Simulation summary

| compound | symmetry | case | theory | result |
|---|---|---|---|---|
| Cu2 O24 P6 Te1 Ti3 | No. 146 | - | DFT-r2SCAN | m_e* (DOS) 21 mₑ; CB effective density of states at 300 K 2.4e+21 cm⁻³; energy difference between the first and second conduction bands 0.01 eV; effective mass (holes) 44 mₑ; effective hole mass for density of states calculations 28 mₑ; 300 K effective density of valence-band states N_V 3.7e+21 cm⁻³ |
| Ba2 Ca1 S4 Sn1 | No. 10 | - | r2SCAN+rVV10 | ΔE(VB1–VB2) 1.33 eV |
| Bi1 O5 Si1 Y1 | No. 61 | - | DFT-r2SCAN | average Bader charge of Y 2.30 e; average Bader charge of Bi 1.97 e; average Bader charge of Si 3.30 e; average Bader charge of O -1.51 e |
| Cl12 Sn5 Sr1 | No. 12 | - | r2SCAN+rVV10 | average Bader charge of Sr 1.63 e; average Bader charge of Sn 1.35 e; average Bader charge of Cl -0.70 e |
| Ce2 Mg1 Ni2 | No. 127 | - | DFT-r2SCAN | V_zz(Mg) 0.72 ×10²¹ V/m²; Mg quadrupolar asymmetry parameter η_Q 0.00; magnitude of the Mg quadrupole coupling constant 3.49 MHz; max. NQR freq. (Mg) 1.05 MHz; V_zz(Ni) 4.69 ×10²¹ V/m²; Ni quadrupolar asymmetry parameter η_Q 0.41 |
| Ba2 Sn3 Zn6 | No. 189 | - | DFT-r2SCAN | density of states at the Fermi energy including spin-orbit interaction 0.24 per eV per atom |
| Ge3 La2 Pd1 Zn4 | No. 115 | - | DFT-r2SCAN | plasma frequency ω_p 3.52 eV; Fermi velocity v_F (rms) 4.97 ×10⁵ m/s; bulk resistivity × electron mean free path 22.0 ×10⁻¹⁶ Ω m²; smallest intraband plasma frequency 2.29 eV; ω_p,max 3.99 eV; resistivity scaling figure of merit ρλ for the best axis 17.9 ×10⁻¹⁶ Ω m² |
| Ca2ZnFeSi4O12 | C2 | - | r2SCAN+U | E_hull 6 meV atom⁻¹; density ρ 3.75 g/cm³ |
| Cr1 Fe1 P1 | No. 62 | - | DFT-r2SCAN | V_zz(P) 2.13 ×10²¹ V/m²; P quadrupolar asymmetry parameter η_Q 0.97 |
| CsCmSiS₄ | No. 62 | - | r2SCAN+rVV10 | mean Bader basin volume V_Bader of Cs 37.9 Å^3; mean atomic basin volume of curium from Bader analysis 19.5 Å^3; mean Bader basin volume V_Bader of Si 5.3 Å^3; mean Bader basin volume V_Bader of S 31.1 Å^3 |
| C₆H₁₂O₄·H₂O | No. 5 | - | r2SCAN+rVV10 | electron effective mass m* 2.60 mₑ |
| Mg2 Np1 Rb3 S6 | No. 12 | Mössbauer hyperfine parameters of 237Np | r2SCAN+rVV10 | Np IS vs. NpAl₂ -21 mm/s |